First-principles data

formula & symmetry & case & functional & mean-field Néel temperature from disordered spins [K] \\
\hline
Zn$_{2}$VO$_{4}$ & Imma & transition: Néel & r2SCAN disordered spins & 88 \\
Fe4Ti2O9 & Cc & transition: Néel & r2SCAN+U disordered spins & 358 \\